DFT results

gas-phase dissociative electron attachment e⁻ + BEt2Cl → BEt2⁻ + Cl / PBE0-D3(BJ)//ωB97X-D3(BJ) (remark: not checked against measurements) / minimum energy thermochemically required for the reaction at 0 K 5.18 eV
the gas-phase dissociative electron attachment e⁻ + IrCp(C2H4) → Ir(C2H4) + Cp⁻ / B2GP-PLYP-D3(BJ)//ωB97X-D3(BJ) (remark: not checked against measurements) / minimum energy thermochemically required for the reaction at 0 K 2.21 eV
the gas-phase dissociative electron attachment e⁻ + GaMePh → GaPh⁻ + CH3 / PBE0-D3(BJ)//ωB97X-D3(BJ) (remark: not checked against measurements) / minimum energy thermochemically required for the reaction at 0 K 1.13 eV
the gas-phase dissociative ionization e⁻ + iPrCpH → C5H5⁺ (SMILES [C]1=CC=CC1) + iPr + 2 e⁻, parent molecule: 1-isopropylcyclopentadiene / PBE0-D3(BJ)//ωB97X-D3(BJ) (remark: a ground state's spin is unsure) / minimum energy thermochemically required for the reaction at 0 K 12.69 eV
the gas-phase dissociative electron attachment e⁻ + SnH3(OMe) → SnH3 + OCH3⁻ / CCSD(T)//ωB97X-D3(BJ) (remark: not checked against measurements) / minimum energy thermochemically required for the reaction at 0 K 1.82 eV
the gas-phase dissociative electron attachment e⁻ + AlH3(SMe2) → AlH3⁻ + Me2S / CCSD(T)//ωB97X-D3(BJ) (remark: not checked against measurements) / minimum energy thermochemically required for the reaction at 0 K 0.51 eV
the gas-phase dissociative ionization e⁻ + GeEt3Cl → GeEt3⁺ + Cl + 2 e⁻ / B2GP-PLYP-D3(BJ)//ωB97X-D3(BJ) (remark: not checked against measurements) / minimum energy thermochemically required for the reaction at 0 K 10.54 eV
the gas-phase dissociative ionization e⁻ + SiOF → SiF + O⁺ + 2 e⁻ / r2SCAN-D4//ωB97X-D3(BJ) (remark: not checked against measurements) / minimum energy thermochemically required for the reaction at 0 K 19.59 eV
dissociative electron attachment to gas-phase GeCl3(OH) producing GeCl3⁻ and OH / ωB97M-V//ωB97X-D3(BJ) (remark: not checked against measurements) / minimum energy thermochemically required for the reaction at 0 K 0.24 eV
neutral H loss channel in DEA to gaseous SiH2(OH2) leaving SiH(OH2)⁻ as a loosely bound complex / B2GP-PLYP-D3(BJ)//ωB97X-D3(BJ) (remark: not checked against measurements) / minimum energy thermochemically required for the reaction at 0 K 2.18 eV
gas-phase dissociative electron attachment e⁻ + MnCp(OH) → MnCp⁻ + OH / r2SCAN-D4//ωB97X-D3(BJ) (remark: not checked against measurements) / minimum energy thermochemically required for the reaction at 0 K 3.72 eV
gas-phase dissociative electron attachment e⁻ + Sn(tBu)(NMe2)3 → Sn(NMe2)3⁻ + tBu / r2SCAN-D4//ωB97X-D3(BJ) (remark: not checked against measurements) / minimum energy thermochemically required for the reaction at 0 K -0.40 eV